Calculations on InGa2Sb3 [I-4m2, no. 119] with PET-MAD-S 1.6 (machine-learned potential) yield a formation energy of -0.22 eV/atom.
Calculations on the (110) surface of rock-salt CaS [Fm-3m] (10.0 Å film) with HSE03 yield an electron affinity of 2.00 eV.
Calculations on a neutral monovacancy in Mg [Fm-3m, no. 225] (27-atom simulation cell, with respect to the elemental phases) with RPBE yield a formation energy of 0.90 eV. Experimentally, Mg (hcp, P63/mmc) has a vacancy formation energy of 0.79 eV (one of two values listed).
Calculations on an I-on-Te substitution (site 3 of 3) in ordered WSe0.5Te1.5 [P3m1, no. 156] (site fraction 1/12) with rev-vdW-DF2 (remark: doubtful) yield a substitution energy of 0.72 eV.
With r2SCAN, we obtain for an In-on-Ru substitution in cubic RuTe2 (12.5% In substitution) a density of states within about 0.4 eV of the Fermi level of 0.291 states/eV per atom.
Calculations on Cs2SnBrClI4 [I4mm, no. 107] with PBEsol yield a density of 4.620 g/cm³, a mean distance to the nearest neighbour of 2.999 Å, a lattice constant a of 8.052 Å, a lattice constant c of 11.17 Å, a mean distance from Br to its nearest neighbour of 2.653 Å and a mean distance from Cl to its nearest neighbour of 2.478 Å.
With PBEsol, we obtain for the (11-20) surface of AlVC2 [R3m] (4.9 Å film) (remark: doubtful: the gap is so narrow that the bands may be crossed or inverted) a calculated band gap of 0.03 eV.
With PBE, we obtain for MgAl [R-3m, no. 166] a density of states within about 0.4 eV of the Fermi level of 0.436 states/eV per atom.